[HSE06 on r2SCAN geometries] InGaZnO4 (amorphous, quench rate = 3 K/ps), O atom (bonded to 1 In and 2 Ga; to 1 In, 2 Ga and 1 Zn without the defect; 3.37 Å from the defect) at interstitial H (charge -1; as H on metal; nearest metals Zn at 1.7 Å, In at 1.8 Å, In at 2.8 Å, Ga at 3.3 Å and Zn at 3.5 Å) (remark: such values missed their lab check; a learned potential made the glass; usually not the lowest form at this charge): ¹⁷O C_Q = 6.05 MHz